DFT results

HgCu2SiS4 (I-42m) | r2SCAN+rVV10 | net magnetic moment: 0.0 μB per atom
Cd4ZnSe5 (cadmium zinc selenide) (I-4) | r2SCAN with the gap of HSE06, with independent particles | highest principal refractive index at 1550 nm: 2.52
InGeTe3 (P-31m) | r²SCAN | density: 5.64 g/cm³ | energy above competing phases: -22 meV/atom | cohesive energy: 2.89 eV/atom
ZnIn2SnSb4 (zinc indium tin antimonide) (I-42m) | Boltzmann equation in r2SCAN (remark: without scattering by electrons) | ratio of the best direction's lattice thermal conductivity to the worst's at 300 K by the Boltzmann equation in r2SCAN: 1.00 | lattice thermal conductivity in its worst direction at 300 K by the Boltzmann equation in r2SCAN: 11.57 W/(m K) | mean lattice thermal conductivity at 300 K by the Boltzmann equation in r2SCAN: 11.58 W/(m K) | mean lattice thermal conductivity in r2SCAN at 300 K in grains of 20 nm: 2.14 W/(m K)
SrBi2O6 (strontium bismuth oxide) (P-31m) | r2SCAN+rVV10 | lattice thermal conductivity in its best direction at 300 K by the Boltzmann equation in r2SCAN: 7.62 W/(m K)
CaFe4Al8 (I4/mmm), (110) surface | r²SCAN | surface energy: 1.7 J/m²
In2C3N6 (R-3c) | r2SCAN+rVV10 | shear modulus: 29 GPa | Young's modulus: 77 GPa
LiVP2O7 (P21) | r2SCAN+rVV10 | largest atomic moment: 1.53 μB | magnetisation: 0.18 T | lead of parallel spins over the best other order: 1 meV per magnetic atom
lanthanum chromium borate (R32) | r2SCAN+U (remark: without scattering by spins) | lattice thermal conductivity along a at 300 K by the Boltzmann equation in r2SCAN+U: 8.96 W/(m K) | lattice thermal conductivity along b at 300 K by the Boltzmann equation in r2SCAN+U: 8.96 W/(m K) | lattice thermal conductivity along c at 300 K by the Boltzmann equation in r2SCAN+U: 8.18 W/(m K) | lattice thermal conductivity in its best direction at 300 K by the Boltzmann equation in r2SCAN+U: 8.96 W/(m K) | mean lattice thermal conductivity with one isotope of each element at 300 K by the Boltzmann equation in r2SCAN+U: 8.75 W/(m K)
Ho2NiSi (Amm2), spin-orbit: if heavy | r2SCAN with the coupling to phonons | Sommerfeld coefficient γ in r2SCAN, with any correction for spin-orbit coupling: 7.00 mJ/(mol K²)
Pb2Pr4I3 (lead praseodymium iodide) (P-3m1) | anisotropic Eliashberg theory in r2SCAN | superconducting temperature by anisotropic Eliashberg theory in r2SCAN: 0.0 K
ThAu2Si2 (thorium gold silicide) (I4/mmm) | r²SCAN | shear modulus: 53 GPa | Young's modulus: 140 GPa
K2Ni3F8 (potassium nickel fluoride) (C2/m) | r2SCAN+U | bulk modulus: 52 GPa
RaGe7N10 (Pc) | r²SCAN (remark: without LO-TO splitting) | highest zone-center phonon frequency: 986 cm⁻¹
LiPd2Ag3 (P4/mmm) | r2SCAN+rVV10 | bulk modulus: 102 GPa
AlLa5Si2O13 (Pm) | r²SCAN | shear modulus: 56 GPa | Young's modulus: 146 GPa